According to B3LYP, P substituting for O in CaOF (C2/m) (1 in 8) has a calculated maximum bandgap in the neighbourhood of the Fermi energy of 2.046 eV, a calculated ε(lowest unoccupied) − ε(highest occupied) of 1.863 eV, a total magnetization of the cell of 1 μB and a max. atomic spin moment m_s of 0.302 μB.
At the hybrid DFT (HSE06) level, a neutral Se-on-Au antisite in KNaAu2Se2 (Amm2) (24-atom cell) shows a calculated maximum bandgap in the neighbourhood of the Fermi energy of 2.347 eV and a calculated ε(lowest unoccupied) − ε(highest occupied) of 0.000 eV.
At the rVV10 level, a neutral Ti-on-Pt antisite in TiPtS3Se (Cm) (36-atom cell) shows a calculated maximum bandgap in the neighbourhood of the Fermi energy of 0.280 eV and a calculated ε(lowest unoccupied) − ε(highest occupied) of 0.280 eV.
According to hybrid DFT (HSE06), a silicon-for-aluminum substitution (site 2 of 3) in triclinic Ga2Al3N2P3 (P1) (sublattice concentration 1/9) has a calculated maximum bandgap in the neighbourhood of the Fermi energy of 0.498 eV and a calculated ε(lowest unoccupied) − ε(highest occupied) of 0.000 eV.
At the RS-DDH level, monoclinic ordered SnS1.5Se0.25Te0.25 (Cm) shows a calculated maximum bandgap in the neighbourhood of the Fermi energy of 1.075 eV and a calculated ε(lowest unoccupied) − ε(highest occupied) of 1.075 eV.
At the DFT (r2SCAN) level, a strontium-for-barium substitution in hexagonal LiBaP (P-6m2) (sublattice concentration 1/8) shows a calculated maximum bandgap in the neighbourhood of the Fermi energy of 1.088 eV and a calculated ε(lowest unoccupied) − ε(highest occupied) of 1.088 eV.
According to hybrid DFT (HSE06), a neutral sulfur monovacancy (site 5 of 5) in monoclinic Cd5ZnS5Te (Cm) (36-atom simulation cell) has a calculated maximum bandgap in the neighbourhood of the Fermi energy of 1.610 eV and a calculated ε(lowest unoccupied) − ε(highest occupied) of 1.610 eV.
At the B3PW91 level, a neutral Te vacancy (site 1 of 2) in Zn4S3Te (Cm) (32-atom cell) shows a calculated maximum bandgap in the neighbourhood of the Fermi energy of 2.284 eV and a calculated ε(lowest unoccupied) − ε(highest occupied) of 2.284 eV.
At the DD-RSH-CAM level, GaAl3As3Sb (P3m1) shows a calculated maximum bandgap in the neighbourhood of the Fermi energy of 0.997 eV and a calculated ε(lowest unoccupied) − ε(highest occupied) of 0.997 eV.
According to r²SCAN+D3(BJ)-ATM+SOC, a lanthanum-for-yttrium substitution in hexagonal yttrium selenide fluoride (P-6m2) (sublattice concentration 1/8) has a calculated maximum bandgap in the neighbourhood of the Fermi energy of 1.711 eV and a calculated ε(lowest unoccupied) − ε(highest occupied) of 1.711 eV.
At the HSE03 level, a germanium-for-arsenic substitution in tetragonal Ca3AsClBr2 (P4/mmm) (sublattice concentration 1/4) (remark: doubtful) shows a calculated maximum bandgap in the neighbourhood of the Fermi energy of 1.561 eV and a calculated ε(lowest unoccupied) − ε(highest occupied) of 0.000 eV.
At the evGW@r²SCAN level, orthorhombic ordered Ga0.875Al0.125P0.75As0.25 (Cmm2) shows a calculated maximum bandgap in the neighbourhood of the Fermi energy of 1.999 eV and a calculated ε(lowest unoccupied) − ε(highest occupied) of 1.999 eV.